Formula  Symmetry  Case  Method  Remark  Result
a 5-layer stack of InSe in AbbA CaaC AbbA CaaC AbbA stacking  -  sites lettered from the bottom, anions in capitals  rev-vdW-DF2 with spin-orbit coupling  not checked against measurements  site-averaged electrostatic potential difference φ_2 − φ_1 (layers indexed bottom to top) 32.0 mV; site-averaged electrostatic potential difference φ_3 − φ_2 (layers indexed bottom to top) -9.4 mV; site-averaged electrostatic potential difference φ_4 − φ_3 (layers indexed bottom to top) 9.4 mV; site-averaged electrostatic potential difference φ_5 − φ_4 (layers indexed bottom to top) -32.0 mV
wurtzite GaN  P63mc  interstitial Ti, charge +2, spin 1, about C3v symmetry, nucleus: N with 4 Ga at 1.98 to 2.02 Å and 1 Ti at 2.34 Å, 2.34 Å from the atom with the most spin, mean of 3 alike  HSE06  -  ¹⁴N principal hyperfine coupling constant (smallest in magnitude) 1.72 MHz; intermediate-magnitude principal value of the ¹⁴N hyperfine tensor 2.30 MHz; ¹⁴N hyperfine A-tensor eigenvalue with the largest absolute value 4.54 MHz; core contribution to A_iso(¹⁴N) -0.73 MHz
reaction CH3C(CH2)CHC(CH2)(CH3)O* → dmpd* + O* on Ru(10-15)  -  dmpd: 2,4-dimethylpentadienyl  harmonic transition-state theory on RPBE//rev-vdW-DF2  -  decadic logarithm of the forward rate coefficient in s⁻¹ at 200 °C 5.8; decadic logarithm of the forward rate coefficient in s⁻¹ at 300 °C 7.1; decadic logarithm of the forward rate coefficient in s⁻¹ at 400 °C 8.1; log10(k_rev/s⁻¹) at 300 °C, per site at unit coverages -10.1
alpha-Al2O3  -  interstitial carbon (C_i), in the lowest form on its migration path  PBEsol  not checked against measurements  relaxation volume of the defect with charge -2, electron chemical potential at the VBM 15.1 Å3; trace of the relaxation volume tensor for q = -2, E_F at the CBM -1.3 Å3
nitrogen-on-oxygen substitutional defect in In2O3 (amorphous)  -  at an O site originally bonded to In at 2.06 Å, In at 2.13 Å, In at 2.21 Å, In at 2.44 Å  r²SCAN  a learned potential made the glass; not checked against measurements, and a related check on crystals missed; one site in one model  incorporation energy of ½N2 into the O vacancy (initial charge 0, final charge -1, Fermi energy at the CBM, negative if exothermic) 1.20 eV
O in-diffusion at Si-terminated tetragonal MoSi2(112)  -  1.2 O atoms/nm², from its most stable site up to 2.15 Å deep to that 2.15 to 4.3 Å deep  rev-vdW-DF2  not checked against measurements  ZPE-uncorrected overall barrier 1.18 eV; change in the energy barrier on including zero-point energy -0.01 eV; attempt frequency ν_0 (T = 300 °C) 5.2e+12 s⁻¹
m-HfO2  -  interstitial tantalum (Ta_i), charge +2, spin 1/2, about C1 symmetry, nucleus: O with 1 Ta at 2.10 Å and 3 Hf at 2.13 to 2.21 Å, 2.1 Å from the atom with the most spin  HSE06  -  oxygen-17 hyperfine interaction tensor eigenvalue closest to zero 2.74 MHz; principal component of A(¹⁷O) with the second-largest magnitude 6.48 MHz; ¹⁷O principal hyperfine coupling constant (largest in magnitude) -11.7 MHz; core-polarization contribution to the ¹⁷O isotropic hyperfine coupling constant 2.14 MHz
Pt  Fm-3m, No. 225  brittle cleavage along a (111) sheet of Cu solutes occupying Pt lattice sites, 3.72 Cu per nm² or 1 per 4 primitive cells of the plane, neutral cell, cut between atomic planes 2.27 Å apart  r²SCAN+rVV10 on r²SCAN geometries  not checked against measurements  change in rigid work of separation per Cu atom relative to the pure crystal 0.40 eV; ideal cleavage strength (rigid separation, estimated at the opening where the r2SCAN stress peaks) 31.4 GPa; relative change in peak traction compared with the pure crystal, estimated at the r2SCAN peak opening 5.1 %
AlH3(N(CH3)3) adsorbed on Al/Ni-terminated NiAl(110) precovered with 8.5 CO per nm²  -  0.94 nm² cell  rev-vdW-DF2  -  shortest Al–Ni bond length between adsorbate and surface 2.46 Å; d_min(Al_ads-Al_surf) 2.75 Å; shortest H–Al bond length between adsorbate and surface 1.88 Å; shortest H–Ni bond length between adsorbate and surface 1.63 Å; d(Al–N) in the adsorbate 2.04 Å; maximum C-N bond length within the adsorbate 1.50 Å
w-ZnO:Mg with Mg at 41.7% of cation sites  -  stress-free, one quasi-random Zn28Mg20O48 cell, lowest unconstrained path found for polarization reversal in 48 formula units  HSE06 on r²SCAN+rVV10 geometries  -  theoretical band gap (at the transition state) 3.59 eV
a-InGaZnO4 (low density, 5.53 g/cc)  -  O atom (bonded to 1 In, 1 Ga and 1 Zn; to 2 In, 1 Ga and 1 Zn without the defect; 2.18 Å from the defect) at an O vacancy holding one H (charge -1; as H on metal; the missing O was bonded to 2 In and 1 Ga; nearest metals In at 1.9 Å, Ga at 1.9 Å, In at 2.1 Å, Zn at 3.9 Å and Zn at 3.9 Å)  r²SCAN  not checked against measurements; a learned potential made the glass; metals trap two of the electrons, and in HSE06 such forms are almost never as stable as charge +1; without the cell's charged background, about 0.2 eV higher per unit of positive charge; with the core hole its sign may differ  initial-state chemical shift of the O 1s binding energy from its mean in the defect-free film 0.09 eV; O 1s BE shift (initial state only, same atom, defective minus pristine) 0.12 eV
Ta segregated to the coincidence interface between Mo(110) and Si-terminated 3C-SiC(111)  -  one solute atom per 0.84 nm², matched at 6:5 surface cells, rotated by 19.5°, SiC strained by 2.3% and 0.2%  PBEsol  the same calculation in r2SCAN missed its lab check; an idealized interface, with no sites tried inside the SiC  Rice-Wang change in cleavage work per impurity atom (negative when embrittling), impurity left on the Mo side of the cleaved interface 0.10 eV
a-InGaZnO (In:Ga:Zn = 2:1:2)  -  Zn atom (with a share of the trapped electrons; neighbours O at 1.92, 1.97 and 2.08 Å; nearest metal Zn at 2.41 Å; 2.92 Å from the defect) at an O vacancy holding one H (charge -1; as H on metal; the missing O was bonded to 2 In and 2 Zn; nearest metals In at 2.2 Å, In at 2.2 Å, Zn at 2.5 Å, Zn at 2.9 Å and Zn at 3.0 Å)  HSE06 on r²SCAN geometries  such values missed their lab check; a learned potential made the glass; it may ionize in a larger cell; metals trap two of the electrons, and in HSE06 such forms are almost never as stable as charge +1; includes a lasting rearrangement of the glass  zinc-67 quadrupolar coupling C_Q -24.3 MHz; asymmetry parameter η of the electric field gradient tensor 0.40
EtSH adsorbed on hydroxylated anatase TiO2(001), with 4.7 terminal OH per nm²  -  coverage 0.78 per nm², intact  r²SCAN+rVV10  the real surface's reconstruction is left out  sum of the net atomic Bader charges over the adsorbate 0.13 e; adsorption-induced change in vacuum level, ΔE_vac -0.47 eV
MgO  Fm-3m  N migration by the vacancy mechanism, path: the lowest for long-range travel, on O's site, paired with a vacancy of O, charge +1  PBEsol  a rival form or path lies close; not checked against measurements  migration volume (positive if pressure raises the barrier) 3.5 Å3; lowest slope of migration energy vs. tensile biaxial strain in the (001) plane among hop orientations -109 meV/%; rate of change of the diffusion barrier with equibiaxial tensile strain in the (001) plane, highest value over orientations -18 meV/%; minimum strain derivative of the migration barrier over orientations, uniaxial stress along [110] (tensile strain positive) -179 meV/%; maximum strain derivative of the migration barrier over orientations, uniaxial stress along [110] (tensile strain positive) 76 meV/%
amorphous SiO2 with 4.1 Si-CH3 per nm²  -  surface Si atom (bonded to 3 O, and to F of the adsorbate; 1.3 Å below the adsorbate-free surface's top heavy atom) beside reacted ClF3 (split into ClF (with no bond to the surface), CH3F (with CH3 from the slab, with no bond to the surface) and F (on Si)), coverage 0.69 per nm²  PBEsol ΔSCF on r²SCAN+rVV10 geometries  its lab check passed, but had no case like this; one small patch, and a learned potential made the glass; other products may be lower  Si 2p3/2 binding energy (referenced to the vacuum level of the adsorbate-free surface, calibrated to one measured line) 108.37 eV; XPS chemical shift of Si 2p3/2 from the substrate component 0.54 eV
ScAl3  Pm-3m, No. 221  In impurity, rich limits set by the pure elements or spontaneous vacancies, ignoring other compounds  optB86b-vdW on r²SCAN geometries  the same calculation in r2SCAN missed its lab check  equilibrium activation energy Q for diffusion via Al vacancies in the Al-rich limit, measured from its lowest-energy site 2.28 eV; activation energy for Al-vacancy-mediated diffusion at equilibrium under Sc-rich conditions, referenced to the most stable site 1.64 eV
the aqueous oxidation of the Si-H bond of Si(OH)2F-H by peracetic acid  -  3 further explicit waters, etchant at 1 mol/L, multistep oxidation  r²SCAN-D4/SMD//B3LYP-D4  this method missed its lab check  Gibbs energy change ΔG for forming the prereaction complex from the separated reactants at 25 °C 8.5 kJ/mol; Gibbs free energy difference ΔG at 25 °C of transition state 1 (Si-O formation accompanied by H transfer) with respect to the sum of the isolated reactants 33.0 kJ/mol; G(adduct intermediate) − G(separated reactants) at 25 °C 30.3 kJ/mol; Gibbs free energy of TS2 (H–O bond formation, Si–H and O–O bond cleavage) relative to the separated reactants at 25 °C 38.2 kJ/mol; Gibbs free energy of the product complex relative to the separated reactants at 25 °C -435.7 kJ/mol
TaN  P-6m2, No. 187  silver at the tantalum position (Ag_Ta)  RPBE on r²SCAN geometries  not checked against measurements  Ag impurity formation energy, referenced to bulk Ag and bulk Ta 4.90 eV
the gas-phase protolysis Rh(CH2CHCH2)(CO)2 + CH3OH → Rh(CH3O)(CO)2 + CH3CHCH2  -  -  ωB97M-V//ωB97X-D3(BJ)  this method missed its lab check on transition metals' reaction enthalpies  ΔH of reaction at 298 K 110.1 kJ/mol; Gibbs free energy change for the reaction at 100 °C and 1 bar 96.6 kJ/mol; Gibbs free energy change for the reaction at 200 °C and 1 bar 93.4 kJ/mol; Gibbs free energy change for the reaction at 300 °C and 1 bar 90.3 kJ/mol; Gibbs free energy change for the reaction at 400 °C and 1 bar 87.3 kJ/mol
bare tungsten(110)  -  reaction HfCp(NMe2)3 → Hf(C5H5)(NMe2)2* + NMe2* (HfCp(NMe2)3 = (cyclopentadienyl)tris(dimethylamido)hafnium) at a full inhibitor layer of bis(dimethylamino)dimethylsilane (bound by SiMe2(NMe2)2 → SiC4H12N* + C2H6N*; 1.3 per nm²), 1.48 nm² cell  optB88-vdW//r²SCAN+rVV10  not checked against measurements; an unconfirmed saddle; the inhibitors move aside, over an unknown barrier  transition-state level, with the zero of energy at the separated reactants 2.11 eV; E_TS − E_IS, with the adsorbed state as initial state (IS) 3.01 eV; shift of the transition-state energy by the inhibitor, inhibited less uninhibited surface, each at its best site 4.34 eV
3-atom Ru cluster on the Ir(111) surface  -  lowest heaped or upright form  r²SCAN+rVV10  -  shortest intracluster Ru–Ru distance 2.26 Å; distance to the nearest surface Ir atom 2.44 Å; Q_Bader of the cluster 0.54 e; m_s of the cluster (Hirshfeld, net) 1.5 μ_B; cluster adhesion energy referenced to the unrelaxed gas-phase cluster in its supported shape (positive means bound) 8.40 eV
W(NH2)⁺ + Cl + 2e⁻ channel in electron ionization of gaseous WCl(NH2)  -  -  ωB97M-V//ωB97X-D3(BJ)  not checked against measurements; a ground state's spin is unsure  thermochemical threshold at 0 K 11.49 eV
the aqueous oxidation of the Si-H bond of Si(AsH2)(SiH3)(OH)-H (a cluster model of silicon with arsenic) by H2O2  -  3 further explicit waters, etchant at 1 mol/L, multistep oxidation  B3LYP-D4/C-PCM  this method missed its lab check  free-energy increase ΔG at 25 °C between the two states identified by ωB97M-V as setting the barrier 112.0 kJ/mol